Computed values

* InGaZnO4 quenched into the amorphous state at 3 K ps⁻¹, In atom (with a share of the trapped electrons; neighbours O at 2.11, 2.21, 2.23 and 2.35 Å; nearest metal Zn at 2.58 Å; 2.5 Å from the defect) at interstitial H (charge -1; as a hydroxyl; nearest metals In at 2.5 Å, In at 2.5 Å, In at 2.7 Å, Zn at 2.8 Å and Zn at 2.8 Å): r2SCAN (remark: not checked against measurements; a learned potential made the glass; it may ionize in a larger cell; metals trap two of the electrons, and in HSE06 such forms are almost never as stable as charge +1; includes a lasting rearrangement of the glass; without the cell's charged background, about 0.2 eV higher per unit of positive charge; with the core hole its sign may differ) In 1s BE shift (initial state only) vs. mean In BE of the defect-free film 0.02 eV, initial-state In 1s core-level shift (CLS) from the same atom's binding energy in the pristine structure 0.55 eV